DFT results

When Ga on Al's site next to interstitial H in α-Al2O3 (space group R-3c) (net spin 1 μB at charge 0 and 0 μB at charge -1) is calculated with HSE06 hybrid DFT (remark: one charge is never the lowest (negative U); such barriers missed their lab check, and real ones can be far lower), the classical thermal barrier for electron capture from the 1D configuration-coordinate model, starting charge state 0 is 0.22 eV, the Marcus barrier height for electron trapping at the defect with charge 0 is 0.22 eV, the classical hole trapping barrier from configuration-coordinate potential energy curves, defect charge -1 before capture is 1.06 eV and the Marcus barrier for valence-band hole capture by the -1 charge state is 0.63 eV. When Ti on the La site (Ti_{La}) in hexagonal La2O3 (space group P-3m1, No. 164) (N↑ − N↓ equivalent to 1 μB at q = +2 and 0 μB at q = +1) is calculated with DD-r2SCAN (remark: the host also self-traps holes; from an extrapolated curve; such barriers missed their lab check, and real ones can be far lower), the classical hole trapping barrier from configuration-coordinate potential energy curves, defect charge +1 before capture is 0.00 eV. When a Cd–Mg defect pair (Cd_{Ga}–Mg_{Ga}) in GaN (N↑ − N↓ equivalent to 1 μB at q = -1 and 0 μB at q = -2) is calculated with HSE06 hybrid DFT (remark: the pair isn't bound at some charges; from an extrapolated curve; such barriers missed their lab check, and real ones can be far lower), the classical hole trapping barrier from configuration-coordinate potential energy curves, defect charge -2 before capture is 0.39 eV. We ran r2SCAN meta-GGA on C on Si's site next to S on Si's site in diamond cubic Si (space group Fd-3m) (net spin 1 μB at charge +1 and 0 μB at charge 0) (remark: such barriers missed their lab check, and real ones can be far lower) and found that its classical thermal barrier for electron capture from the 1D configuration-coordinate model, starting charge state +1 is 0.99 eV, its Marcus barrier height for electron trapping at the defect with charge +1 is 0.74 eV and its Marcus barrier for valence-band hole capture by the 0 charge state is 0.05 eV.